Computed values

Q: What does PBE give for palmierite-type Ba3Nb2O8 [R-3m] (+4.5% uniaxial strain along [1-100])?
A: The calculated lowest direct bandgap is 4.599 eV.

Q: What does PBE give for GaAl6BSb8 [P-42m]?
A: The calculated band gap is 0.19 eV.

Task: estimate the PBE result for Si3GeN4SeO [P1] (+1.5% biaxial strain in the (100) plane).
Answer: CBM effective mass 0.43 m0

Task: estimate the r2SCAN result for a sheet of HfTi3Se6S2 (on the lattice of HfSn3Se6S2).
Answer: VBM depth below vacuum 6.06 eV